{"formula": "vacancy-compensated Sb-doped Pca2₁ Hf0.5Zr0.5O2, Sb on 18.8% of cation sites and vacancies on 4.69% of O sites", "case": "stress-free, one quasi-random Hf13Zr13Sb6O61 cell", "xc": "DFT (LDA)", "remark": "not checked against measurements", "mean optical permittivity": 5.70}
{"formula": "t-ZrO2 (space group P42/nmc) with 6.25% Sc on cation sites, 1.56% compensating V_O and 1.56% uncompensated V_O, each per O site", "case": "stress-free, one quasi-random Zr30Sc2O62 cell", "xc": "DFT (LDA)", "remark": "not checked against measurements", "mean optical permittivity": 5.85}
{"formula": "(Gd, Nb)-codoped t-ZrO2 (P42/nmc) with dopants on 3.12% and 3.12% of cation sites, respectively", "case": "stress-free, one quasi-random Zr30GdNbO64 cell", "xc": "DFT (LDA)", "remark": "not checked against measurements", "mean optical permittivity": 5.61}
{"formula": "polar orthorhombic (Pca21) Hf0.5Zr0.5O2 with Dy on 12.5% of the cation sites and compensating vacancies on 3.12% of the O sites", "case": "stress-free, one quasi-random Hf14Zr14Dy4O62 cell", "xc": "hybrid DFT (HSE06)", "remark": "not checked against measurements", "mean optical permittivity": 4.42}
{"formula": "samarium-doped tetragonal ZrO2 (space group P42/nmc) with Sm on 12.5% of its cation sites and compensating vacancies on 3.12% of its O sites", "case": "stress-free, one quasi-random Zr28Sm4O62 cell", "xc": "hybrid DFT (HSE06)", "remark": "not checked against measurements; the tetragonal cell is distorted, and is tetragonal only on average; the cell is held, and may deform if free", "mean optical permittivity": 4.61}
{"formula": "polar orthorhombic (Pca21) ZrO2 with Cd on 3.12% of the cation sites and compensating vacancies on 1.56% of the O sites", "case": "stress-free, one quasi-random Zr31CdO63 cell", "xc": "r²SCAN+rVV10", "remark": "not checked against measurements", "mean optical permittivity": 5.03}
{"formula": "zinc-doped tetragonal ZrO2 (space group P42/nmc) with Zn on 3.12% of its cation sites and compensating vacancies on 1.56% of its O sites", "case": "stress-free, one quasi-random Zr31ZnO63 cell", "xc": "DFT (LDA)", "remark": "not checked against measurements", "mean optical permittivity": 5.54}
{"formula": "Al,Si-codoped polar orthorhombic (Pca2_1) Hf0.5Zr0.5O2 with Al on 12.5% and Si on 6.25% of the cation sites and compensating vacancies on 3.12% of the O sites", "case": "stress-free, one quasi-random Hf13Zr13Al4Si2O62 cell", "xc": "hybrid DFT (HSE06)", "remark": "not checked against measurements; the polar phase is strongly distorted", "mean optical permittivity": 4.26}